First-principles data

According to r²SCAN, Y2BiSbO8 (space group No. 65) has an average QTAIM charge of Y of 2.28 e, an average QTAIM charge of Bi of 2.61 e, an average QTAIM charge of Sb of 3.05 e and an average QTAIM charge of O of -1.28 e. According to r²SCAN+rVV10, C30H22N8O2 (space group No. 2) has an average QTAIM charge of C of 0.29 e, an average QTAIM charge of H of 0.18 e, an average QTAIM charge of O of -1.26 e and an average QTAIM charge of N of -1.28 e. At the r²SCAN level, NaGdRhH6 (space group No. 216) shows an average QTAIM charge of Na of 0.84 e, an average QTAIM charge of Gd of 1.85 e, an average QTAIM charge of Rh of -0.14 e and an average QTAIM charge of H of -0.43 e. According to r²SCAN, CaZnGaAl2 (space group No. 107) has an average QTAIM charge of Ca of 1.38 e, an average QTAIM charge of Zn of -1.45 e, an average QTAIM charge of Ga of -1.81 e and an average QTAIM charge of Al of 0.94 e. At the r²SCAN level, Sr2Pd4In3Bi (space group No. 115) shows an average QTAIM charge of Sr of 1.44 e, an average QTAIM charge of Pd of -0.88 e, an average QTAIM charge of In of 0.25 e and an average QTAIM charge of Bi of -0.10 e. At the r²SCAN level, ZrFe2B2 (space group No. 139) shows an average QTAIM charge of Zr of 1.76 e, an average QTAIM charge of Fe of 0.11 e and an average QTAIM charge of B of -0.99 e. At the r²SCAN+rVV10 level, C16H17ClN2O3 (space group No. 2) shows an average QTAIM charge of C of 0.26 e, an average QTAIM charge of H of 0.14 e, an average QTAIM charge of O of -1.26 e, an average QTAIM charge of N of -1.30 e and an average QTAIM charge of Cl of -0.25 e. According to r²SCAN+U, Sr18Co12O35 (space group No. 1) has an average QTAIM charge of Sr of 1.59 e, an average QTAIM charge of Co of 1.51 e and an average QTAIM charge of O of -1.34 e. At the r²SCAN+rVV10 level, TaS3 (space group No. 11) shows an average QTAIM charge of Ta of 2.12 e and an average QTAIM charge of S of -0.71 e. At the r²SCAN level, CaSbO2Br (space group No. 11) shows an average QTAIM charge of Ca of 1.60 e, an average QTAIM charge of Sb of 1.91 e, an average QTAIM charge of O of -1.36 e and an average QTAIM charge of Br of -0.79 e. According to r²SCAN+rVV10, CrGeTe4 (space group No. 74) has an average QTAIM charge of Cr of 0.95 e, an average QTAIM charge of Ge of 0.42 e and an average QTAIM charge of Te of -0.34 e. According to r²SCAN+U, YPu2F8 (space group C2/m) has an average QTAIM charge of Y of 2.42 e, an average QTAIM charge of Pu of 2.05 e and an average QTAIM charge of F of -0.81 e.